Formula & Case & Method & Remark & Dissolution energy (referenced to the free gas, negative if favorable) [eV] \\
\hline
borophosphosilicate glass with three B and two P to 14 Si (modelled as Si28B6P4O75) & one triplet O2 molecule, at one cell's lowest site, centred 3.01 Å from the nearest atom of the undisturbed glass, closest contact O to O 2.91 Å & r²SCAN on r²SCAN+rVV10 geometries & not checked against measurements; the glass is a bond-switching model; the search can miss sites where the gas takes an electron or reacts & -0.07 \\